triclinic Ca2 Mg4 N9 Ta3 (space group #1); r²SCAN; volume 11.5 Å³/atom
orthorhombic Cs2 Pd3 Se4 (space group #69); HSE06; calculated band gap 1.83 eV
cobalt blue (CoAl2O4), double counting: following, kelvin: 1200; PBEsol+DMFT at 1200 K; magnetic ions' share of the states at the poorer edge of the gap by DMFT, taken as 0 if there is no gap or a wide band sets it 75 %
rhombohedral Fe7 Si2 Ti1 (space group #166); r²SCAN+rVV10; largest atomic moment 2.77 μB; magnetisation 1.04 T; size of the spin polarisation at Fermi level 4 %; lead of parallel spins over the best other order 137 meV per magnetic atom